{"formula": "the reaction CC(O)O* → CO2* + C* on Ir(100)", "xc": "harmonic transition-state theory on rev-vdW-DF2", "remark": "this method missed its lab check on barriers", "log10(kf/s⁻¹) at 200 °C": 7.7, "log10(kf/s⁻¹) at 300 °C": 8.8, "log10(kf/s⁻¹) at 400 °C": 9.6, "log10 of the site-normalized backward rate constant in s⁻¹ at unit coverages, 300 °C": 4.7}
{"formula": "the aqueous cleavage of the Si-N bond of SiF3-N(SiH3)2 (a cluster model of silicon nitride) by HF2⁻", "case": "4 further explicit waters, etchant at 1 mol/L, associative path", "xc": "r²SCAN-D4/SMD//B3LYP-D4", "remark": "this method missed its lab check; ωB97M-V's Si-N barriers are far below those from measured etch rates", "ΔG‡ at 25 °C (maximum rise in G from the reactants or any prior minimum) [kJ/mol]": 27.7, "log₁₀(k_TST/s⁻¹) per bond (25 °C, [etchant] = 1 M)": 7.9}
{"formula": "OH⁻-induced Si–Si cleavage of Si(SiH3)(OH)2-SiH3 in water (cluster model for Si)", "case": "with 2 extra explicit water molecules and 1 M etchant, via an associative route", "xc": "ωB97M-V/C-PCM//B3LYP-D4", "remark": "this method missed its lab check", "ΔG‡ at 25 °C (maximum rise in G from the reactants or any prior minimum) [kJ/mol]": 44.3, "log₁₀(k_TST/s⁻¹) per bond (25 °C, [etchant] = 1 M)": 5.0}
{"formula": "amorphous GaZnO_x (Ga/Zn = 1/1)", "case": "O atom (bonded to 2 Ga and 1 Zn; to 3 Ga and 1 Zn without the defect; 2.84 Å from the defect) at an O vacancy (charge +2; the missing O was bonded to 2 Ga and 1 Zn; nearest metals Zn at 2.1 Å, Ga at 2.1 Å, Ga at 2.5 Å, Ga at 3.1 Å and Ga at 3.7 Å)", "xc": "HSE06 on r²SCAN geometries", "remark": "such values missed their lab check; a learned potential made the glass; includes a lasting rearrangement of the glass", "¹⁷O quadrupolar coupling constant C_Q [MHz]": -4.25}
{"formula": "low quartz (SiO2)", "case": "defect pair of a Li interstitial and Mg substituting for Si, charge 0, spin 1/2, about C1 symmetry, nucleus: Li with 4 O at 1.87 to 2.07 Å and 1 Mg at 2.60 Å, part of the defect, 4.0 Å from the atom with the most spin", "xc": "r²SCAN on HSE06 geometries", "a_iso(⁷Li) [MHz]": -0.38, "anisotropic ⁷Li hyperfine constant b (A∥ = a + 2b) [MHz]": 0.38, "CQ(⁷Li) [MHz]": -0.20, "atomic spin population (Voronoi partitioning) [electrons]": 0.000}
{"formula": "monolayer MoS2 with F substituting for S at 1.4 per nm²", "case": "recoil ejection of F from the surface, F atom 0.27 Å below the topmost atom, with 3 F-Mo bonds to the surface, recoil along the outward surface normal, 1.40 nm² cell, 0 K", "xc": "DFT (r2SCAN)", "mean F–Mo anchoring bond length, pre-kick [Å]": 2.31, "q_Bader of the kicked F (before the kick) [e]": -0.69, "average QTAIM charge of the Mo atoms directly bonded to it before the impulse [e]": 1.19}
{"formula": "pyridine adsorbed on chlorinated α-Al2O3(0001), with 5.1 terminal Cl and 5.1 bridging OH per nm²", "case": "molecularly adsorbed at 0.73 per nm²", "xc": "RPBE-D3//r²SCAN+rVV10", "remark": "not checked against measurements; at best metastable, as a reacted form is lower in r2SCAN+rVV10", "energy of adsorption, negative when adsorption is favorable [eV]": -0.92}
{"formula": "NH2(ad) on a Rh(211) slab preloaded with 1.7 acac ligands per nm²", "case": "1.78 nm² cell, acac: acetylacetonate", "xc": "rev-vdW-DF2", "Bader net charge Q_ads [e]": -0.25, "adsorbate-induced work function change [eV]": -0.15, "wavenumber of the stiffest harmonic adsorbate mode [cm⁻¹]": 3447}